HLE17 run on C₄H₅N₃Se (P1̄, No. 2), 4.5 GPa finished: calculated smallest direct gap = 3.400 eV